First-principles data

When orthorhombic Ca₂Mg₂Zn in Cmc2₁, #36 is calculated with r2SCAN, the hyperbolic window width is 0.00 eV and the mean interband ε″ (800–2500 nm) is 52.
When Fe6NiPt in Cmmm is calculated with r2SCAN, the hyperbolic window width is 0.00 eV and the mean interband ε″ (800–2500 nm) is 41.
When tetragonal Zr₆AlSn in P4/mmm, #123 is calculated with r2SCAN, the hyperbolic window width is 0.00 eV and the mean interband ε″ (800–2500 nm) is 50.
We ran r2SCAN on orthorhombic YScPd₂Al₄ in Amm2, #38 and found that its hyperbolic window width is 0.00 eV and its mean interband ε″ (800–2500 nm) is 30.
When WIr5Ga4 in P4/mmm is calculated with r2SCAN, the hyperbolic window width is 0.00 eV and the mean interband ε″ (800–2500 nm) is 39.
When monoclinic Li₅MgAu₆ in P2/m, #10 is calculated with r2SCAN, the hyperbolic window width is 0.00 eV and the mean interband ε″ (800–2500 nm) is 27.
We ran r2SCAN on Mg3CuAg2 in P4/mmm and found that its hyperbolic window width is 0.00 eV and its mean interband ε″ (800–2500 nm) is 15.
We ran r2SCAN on tetragonal CaRhIn₆ in P4/mmm, #123 and found that its hyperbolic window width is 0.00 eV and its mean interband ε″ (800–2500 nm) is 31.